Crystal  Space group  Functional  Remark  Mixing enthalpy with respect to Pmn21 LaAlSe2 and Pmn21 LaAlS2 [meV/atom]
LaAlSeS  Pm  HSE06  doubtful: the cell and its end members may not have kept one structure  13.11
ordered LaAlSe1.5S0.5  #6  HSE06  doubtful: the cell and its end members may not have kept one structure  9.353
La2Al2SeS3  Pm  r2SCAN  doubtful: the cell and its end members may not have kept one structure  9.460